Simulation summary

With RPBE on rescaled r²SCAN geometries (VASP), we obtain for Zn_Au at the (111) CTB in cubic gold (#225) (remark: not checked against measurements) a segregation energy at the site closest to the fault plane (negative = bound) of -0.011 eV.
Calculations on an extra K atom in amorphous HfSiO4 (Fermi level at mid-gap) with r2SCAN meta-GGA (remark: not checked against measurements; a learned potential made the glass) yield an equilibrium charge state of 1 e.
With DD-r²SCAN, we obtain for As_N–F_N in gallium nitride (spin magnetic moments of 1 and 0 μB in charge states +1 and 0, respectively) (remark: one charge is never the lowest (negative U); such values missed their lab check) an emission linewidth at 0 K for hole capture by the 0 charge state of 0.43 eV.
Calculations on one N2 molecule in amorphous Nb2O5 (at one cell's lowest site, centred 2.77 Å from the nearest atom of the undisturbed glass, closest contact N to O 2.78 Å) with r²SCAN+rVV10 (remark: not checked against measurements; a learned potential made the glass) yield an energy of solution from the gas phase (negative if energetically favourable) of -0.24 eV and a zero-point correction to the dissolution energy of 0.04 eV.
Calculations on interstitial H in α-quartz GeO2 (P3121) (net spin 1 μB at charge 0 and 0 μB at charge -1) with HSE06 hybrid DFT (remark: one charge is never the lowest (negative U); such values missed their lab check) yield a relaxation energy in charge state 0, from the equilibrium geometry of charge state -1 of 2.62 eV and a relaxation energy in charge state -1, from the equilibrium geometry of charge state 0 of 1.72 eV.
With PBEsol on r²SCAN geometries, we obtain for a Sb_i center in cubic niobium carbide (#225) (remark: not checked against measurements; the ideal crystal is unstable in this method; it pushes an atom of C off its site) a dissolution energy of Sb, referenced to bulk Sb of 11.10 eV.
Calculations on the gas-phase dissociative ionization e⁻ + Sb(OH)(OiPr)2 → Sb(OH)(OiPr) + OiPr⁺ (rearranged) + 2 e⁻ with PBE0-D3(BJ)//ωB97X-D3(BJ) (remark: not checked against measurements) yield an E_th (thermochemical, 0 K) of 8.86 eV.
With rev-vdW-DF2, we obtain for the band of the antisymmetric Mo-O stretch of O bonded to Mo and W (mixed with the W-O stretch of O bonded to Mo and W; one mode per cell) at the reacting site after the step MoO2Cl2 → MoO2Cl* + Cl* on WO3(001) (monoclinic, clean surface) (simulation cell of 1.1 nm²) (remark: such values missed their lab check in r2SCAN+rVV10; the product may have lower forms; less sure, as it couples to atoms that were held) a harmonic frequency ω of 769 1/cm.
Calculations on H_i in a-In2O3 (Δμ = 0 relative to ½H2, E_F = CBM, sample 6 with 180 atoms) with HISS (remark: a learned potential made the glass; the activation energy is too high, to judge by measurements) yield a formation plus migration energy for long-range diffusion, from the lowest-energy site, charge state +1 of 0.12 eV.
Calculations on an O atom (bonded to 1 Ga and 3 Zn; 3.00 Å from the defect) at an O vacancy holding one H (charge -1; as H on metal; the missing O was bonded to 2 Ga and 2 Zn; nearest metals Zn at 1.3 Å, Ga at 1.9 Å, Ga at 2.4 Å, Zn at 2.5 Å and Zn at 2.9 Å) in amorphous In-Ga-Zn oxide (In:Ga:Zn = 1:1:4) with LAK on r²SCAN geometries (remark: such values missed their lab check; a learned potential made the glass; metals trap two of the electrons, and in HSE06 such forms are almost never as stable as charge +1) yield a ¹⁷O quadrupolar coupling constant C_Q of -3.03 MHz.
Calculations on one HF molecule in GeSe2 in the amorphous state (at one cell's bottleneck, in a ring of 13 Ge and 13 Se atoms, centred 2.9 Å from the nearest atom of the undisturbed glass, closest contact H to Se 2.40 Å) with PBE0-D3(BJ) on r²SCAN+rVV10 geometries (remark: not checked against measurements; a learned potential made the glass) yield a permeation barrier (highest point on the lowest-barrier path through the glass, relative to the free gas) of -0.13 eV and a percolation barrier for diffusion through the glass, measured from the deepest site of 0.39 eV.
Calculations on a B_Sc center in monoclinic scandium aluminum nitride (ScAl7N8) (#8) (ordered phase of the alloy) with DD-RSH-CAM yield a lowest thermodynamically stable charge state of 0.00 e.
With r²SCAN+rVV10, we obtain for a Ta_Al center in tetragonal gallium aluminum antimonide (GaAlSb2) (#115) (ordered phase of the alloy) a r_min(Ta–Sb), charge state q = +1 of 2.71 Å, an off-center distance of the Ta dopant, charge state +1 of 0.04 Å, a r_min(Ta–Sb), charge state q = 0 of 2.73 Å and an off-center distance of the Ta dopant, charge state 0 of 0.03 Å.
With r²SCAN ΔSCF on r²SCAN+rVV10 geometries, we obtain for a C atom (in C7H13HfN2; bonded to H, 2 C and Hf; one of 5 alike) of the adsorbed product of the step N-Hf(C5H5)(NMe2)2* + NH3 → N-Hf(C5H5)(NH2)(NMe2)* + HNMe2 (earlier: HfCp(NMe2)3 binds at N-H and loses NMe2 as HNMe2) on β-Si3N4 (0001) facet functionalized with NH2 at 6.0/nm² and NH at 6.0/nm² (surface concentration Γ = 0.67 nm⁻²) (remark: not checked against measurements; the product may have lower forms) an initial-state part of the C 1s shift (relative to C bonded to H, 2 C and Hf in gaseous HfCp(NMe2)3) of -0.25 eV.
With GGA-PBEsol, we obtain for wurtzite Al0.75Sc0.25N with Si on 6.25% of the cation sites and compensating vacancies on 2.08% of the cation sites ((0001) film at -3% biaxial strain, one quasi-random Al32Sc12Si3N48 cell, lowest unconstrained path found for polarization reversal in 48 formula units) (remark: not checked against measurements) a ΔE_sw (switching barrier) of 67.3 meV per formula unit.
With r²SCAN with HSE06 band edges, we obtain for Re on Al's site in Al7BN8 (Cm) (an ordered alloy, on the 4b site with 4 N neighbours at a mean 1.90 Å) (remark: spin-orbit coupling matters here, and is left out; less sure for a partly filled d or f shell; the host's gap may be too narrow) a (−1/−2) defect level above the top of the valence band of 4.39 eV and a (−1/−2) defect level below the bottom of the conduction band of 0.70 eV.
With rev-vdW-DF2, we obtain for the band of the O-H stretch of hydrogen-bonded OH bonded to Si (one mode per cell) at the reacting site after the step Hf-O-H* + Hf(NMe2)4 → Hf-O-Hf(NMe2)3* + HNMe2 (earlier: HfCl4 binds at O-H and loses Cl as HCl, then H2O replaces the grafted group's Cl with OH, releasing HCl (three times)) on α-cristobalite SiO2(101) with 4.9 single silanols per nm² (1.6 nm² cell) (remark: the product may have lower forms) an average bond length for the stretching mode of 1.085 Å.
Calculations on the reaction Ni(CO)4 → Ni(CO)3* + CO (neutral ligand's displacement) on hydroxylated monoclinic HfO2(-111), with 2.3 terminal OH and 2.3 bridging OH per nm² (1.31 nm² cell) with transition-state theory on HSE06-D3(BJ)//r²SCAN+rVV10 (remark: not checked against measurements) yield a log10 of the reaction rate per free site in s⁻¹ from the gas at 1 Torr and 100 °C of -3.7, a log10 of the reaction rate per free site in s⁻¹ from the gas at 1 Torr and 200 °C of -2.7, a log10 of the reaction rate per free site in s⁻¹ from the gas at 1 Torr and 300 °C of -2.1, a log10 of the reaction rate per free site in s⁻¹ from the gas at 1 Torr and 400 °C of -1.6, a log10 of the rate constant in s⁻¹ from the adsorbed state at 100 °C of -1.3 and a log10 of the rate constant in s⁻¹ from the adsorbed state at 200 °C of 1.8.
Calculations on an interfacial Si dangling bond (O₂Si back-bonds) at the Si(110)/SiO2 interface (1.4 Å into the amorphous SiO2 from interface 1, total charge 0, reaction: Si-H + HCl → Si-Cl + H2) with HSE06 hybrid DFT (remark: one path at one site in one model; not checked against measurements) yield an initial-state energy E_IS referenced to the isolated neutral passivated dangling bond and HCl(g) of 0.53 eV, an E_TS − [E(neutral passivated site) + E(HCl, gas)] of 1.86 eV and a ΔE(∞), reactants and products each at infinite separation of -0.22 eV.
With optB86b-vdW on r²SCAN geometries, we obtain for silver diffusion via vacancies in cubic nickel disilicide (#225) (starting from an Ag_Ni–V_Ni pair, whose minimum-energy arrangement puts Ag on the Si sublattice) (remark: not checked against measurements; the host rearranges differently round the pair and the lone vacancy) a vacancy–solute binding energy, positive for attraction of 0.84 eV.
Calculations on the loss of one I atom from adsorbed SiI3OCH(CH3)2 to the Si/Ti-terminated Ti5Si3(0001) surface, leaving SiI2OCH(CH3)2* and I* with harmonic transition-state theory on RPBE//rev-vdW-DF2 (remark: the program warned about an electronic state; it probably has a faster way to split) yield a log10 of the backward rate constant in site⁻¹ s⁻¹ at 300 °C and unit coverages of -7.9 and a common logarithm of the reaction probability per molecule striking the surface from the gas at 300 °C of 0.0.
Calculations on a Si atom (bonded to 1 H at 1.46 Å and 3 O at 1.59 to 1.69 Å; bonded to the added H; 0.1 Å into the amorphous Al2O3 from the interface) at an O vacancy with added 2 H (charge +2; 0.4 Å into the amorphous Al2O3 from the interface) in a stack of amorphous Al2O3 on amorphous SiO2 with HSE06 hybrid DFT (remark: one small model of the interface; includes a wider rearrangement of the stack) yield a q_Si (IAO, ground state) of 1.55 e.
Calculations on gaseous WCp(CO)2 (name: dicarbonyl(cyclopentadienyl)tungsten) with binary-encounter-Bethe (BEB) theory on Hartree-Fock orbitals with an ωB97M-V threshold (remark: not checked against measurements; a ground state's spin is unsure) yield a total electron ionization cross section at 8 eV of 0.169 Å².
With r²SCAN with HSE06 band edges + a polaron self-interaction correction, we obtain for a Li_Dy center in cubic dysprosium oxide (at the 8a Wyckoff position, CN = 6 (O), d_avg = 2.28 Å, growth conditions most favourable for incorporation, Δμ(Li) = -2.46 eV, Δμ(Dy) = -7.83 eV, zero = pure element) (remark: the guest's 4f shell is frozen; not checked against measurements) an E_form at the VBM (q = -1) of 5.01 eV.